1. CdCl₂, two-dimensional crystal: PBEsol me* 0.47 m₀
2. BSb₃As₄ (Amm2): PBEsol formation energy per atom 0.25 eV atom⁻¹
3. CaSrZr₂O₆ (P4/mmm): SevenNet-l3i5 (machine-learned potential) formation energy per atom -3.12 eV atom⁻¹
4. cubic RbGeBr3 (Pm-3m): r2SCAN formation energy per atom -1.29 eV atom⁻¹
5. VS₂ (P3̄m1): PBE+D3(BJ) theoretical bandgap energy 0.00 eV
6. Ga₂TeSe (P4/mmm): TPSS (remark: doubtful) average DOS within approximately ±0.2 eV of the Fermi level 0.443 states/eV per atom, mean Fermi speed 7.856 10⁵ m/s
7. ZnCdSi2O6 (Cm), +1.5% biaxial strain in the (010) plane, other dimensions held: PBEsol me* 0.28 m₀
8. SrBiO₂I (Cmcm), -0.5% strain applied along the [100] axis: PBEsol theoretical Eg^dir 3.244 eV
9. Mg₃CdZn₂S₆ (P3m1): MACE-MPA-0+D3(BJ) (machine-learned potential) min. optical phonon freq. at Γ (imag. as negative) 27.35 cm-1
10. MoSTe (R3m), (0001) plane strained biaxially by +1.2%: PET-OMat-S+D3(BJ) (machine-learned potential) (remark: without LO-TO splitting) ω_max(Γ) 423 cm-1
11. Li₄Au₂InSn (R3m): r2SCAN average DOS within approximately ±0.2 eV of the Fermi level 0.271 states/eV per atom
12. Mo₃S₄Se₂, two-dimensional crystal: GFN1-xTB (tight binding) (remark: without LO-TO splitting) ω_max(Γ) 390 cm-1